[ωB97M-V/SMD//B3LYP-D4] aqueous Si-N scission of Si(OH)F₂-NHSiH₃ (SiN cluster model) by 2 HF, associative route in 1 M pre-associated etchant with 3 extra explicit solvent waters (remark: this method missed its lab check; no saddle was found, so a constrained structure stands in for it): relative electronic energy of TS3 (Si-N scission, separated reactants set to zero) = -57.9 kJ/mol
[rev-vdW-DF2//r²SCAN+rVV10] CoCl₂ (101̄4) with one CoCl₂ unit added, reaction Co* + 2 Cl* + THF(g) → CoCl2(THF)(g) at the added Co atom (originally bonded to 4 Cl), cell area 1.49 nm² (remark: not checked against measurements): ΔE_rxn per atom removed (overall reaction) = 0.37 eV
[rev-vdW-DF2] CH₂CH₂I adsorbed on Mo(110) already carrying 3.6 PF₃ adsorbates per square nanometre, A = 1.12 nm²: net atoms-in-molecules (AIM) charge of the adsorbate = -0.38 e, ΔΦ (after minus before adsorption) = -0.38 eV, maximum harmonic vibrational wavenumber of the adsorbate = 3089 cm^-1
[HSE06 on r²SCAN geometries] amorphous ternary oxide containing indium and gallium in a mole ratio of 3 to 1, O atom (bonded to 2 In and 1 Ga; 3.23 Å from the defect) at an O vacancy holding one H (charge -1; as H on metal; the missing O was bonded to 2 In and 2 Ga; nearest metals Ga at 1.8 Å, In at 2.3 Å, In at 2.6 Å, Ga at 3.4 Å and Ga at 3.5 Å) (remark: such values missed their lab check; a learned potential made the glass; the structure isn't a minimum in HSE06; it may ionize in a larger cell; metals trap two of the electrons, and in HSE06 such forms are almost never as stable as charge +1; includes a lasting rearrangement of the glass): ¹⁷O C_Q = 6.66 MHz
[G0W0@ωB97X-D3(BJ)//ωB97X-D3(BJ)] gaseous MoO2Cl2(thf), name: dichlorodioxo(tetrahydrofuran)molybdenum (remark: not checked against measurements): vertical ionization energy from occupied level 19 (counted from the HOMO, degenerate levels as one) = 17.9 eV, vertical ionization energy from occupied level 20 (counted from the HOMO, degenerate levels as one) = 20.4 eV, vertical ionization energy from occupied level 21 (counted from the HOMO, degenerate levels as one) = 20.8 eV, vertical ionization energy from occupied level 22 (counted from the HOMO, degenerate levels as one) = 24.6 eV, vertical ionization energy from occupied level 23 (counted from the HOMO, degenerate levels as one) = 24.6 eV, vertical ionization energy from occupied level 24 (counted from the HOMO, degenerate levels as one) = 25.0 eV
[r²SCAN+rVV10] WCl₅ adsorbed on the hydroxylated monoclinic HfO₂ (001) surface (7.6 bridging OH/nm²), undissociated, 0.95 molecules/nm² (remark: a bond of the surface opens): shortest adsorbate–surface Cl–Hf distance = 2.70 Å, shortest adsorbate–surface W–O distance = 1.82 Å, shortest H···Cl hydrogen-bond distance (surface O-H donor) = 2.04 Å, largest change in W-Cl bond length on adsorption = 0.291 Å
[harmonic transition-state theory on RPBE//rev-vdW-DF2] scission of surface-bound CCHCHCHC into surface-bound CHCHCHC and a carbon adatom on Rh(100): log10 of the forward rate coefficient in s⁻¹ at 200 °C = 1.5, log10 of the forward rate coefficient in s⁻¹ at 300 °C = 3.5, log10 of the forward rate coefficient in s⁻¹ at 400 °C = 5.0, log10 of the reverse rate coefficient in s⁻¹ per surface site at 300 °C, for unit coverages of the reacting species = 0.7
[HSE06 on r²SCAN+rVV10 geometries] Ca-Zr co-doped wurtzite GaN with 16.7% Ca and 16.7% Zr on the cation sites, (0001) film, ε_xx = ε_yy = -2%, single SQS cell (Ga₃₂Ca₈Zr₈N₄₈), lowest unconstrained switching pathway found, 48 f.u. switched (remark: not checked against measurements): ferroelectric switching barrier = 57.7 meV per formula unit
[HSE06 on r²SCAN+rVV10 geometries] γ-InSe (R3m) with Cd on 6.25% of the In sites (1.1×10²¹ cm⁻³), bulk layered crystal, periodic array of neutral dopants, site beside 3 Se and 1 In (in its layer's lower half, along z), at the undoped r2SCAN+rVV10 lattice, site symmetry 3m, no spin-orbit coupling (remark: not checked against measurements; another form is close in energy, and other methods may prefer it): free-hole-to-acceptor ratio p/N_A = 1
[rev-vdW-DF2] the reaction Ru(CH2CHCHCH2)(PhEt)* + O* → Ru(CH2CHCHCH)(PhEt)* + OH* on Ru(10-15) precovered with 5.9 O per nm², 1.69 nm² cell, PhEt: ethylbenzene (remark: the layer rearranges into a higher form than its reference, and a lower one may exist; the search may have missed a lower arrangement of the layer): length of the breaking C-H bond in the transition state = 1.29 Å, length of the forming H-O bond in the transition state = 1.40 Å, transition-state imaginary-mode wavenumber with immobile slab atoms, sign dropped = 1101 cm^-1, Q_ads^TS (Bader, net) = -0.86 e, ZPE correction to the forward barrier = -0.10 eV
[r²SCAN] In-Ga-Zn oxide (amorphous, 1:4:1 metal atomic ratio), 48 Ga atoms, non-defective cell, melt-quench realization 5 (remark: such values missed their lab check; a learned potential made the glass): mean absolute ⁷¹Ga NQCC (C_Q) over all Ga nuclei = 15.8 MHz, site-averaged magnitude of the ⁷¹Ga NMR quadrupolar coupling C_Q (30 sites with 4 O in the first coordination shell) = 16.2 MHz, site-averaged magnitude of the ⁷¹Ga NMR quadrupolar coupling C_Q (17 sites with 5 O in the first coordination shell) = 15.4 MHz
[rev-vdW-DF2] SiH₄/NiSi₂(111) (Si termination, CH₂CHCH₂ precoverage 5.2 nm⁻²), A = 1.15 nm² (remark: this method missed its lab check on clean surfaces; the surface itself rearranges; the layer has a lower arrangement that the search missed; the search may have missed a lower arrangement of the layer): E_ads (negative if bound) = -0.24 eV, ΔE_ads relative to the clean surface (positive = weaker adsorption) = -0.04 eV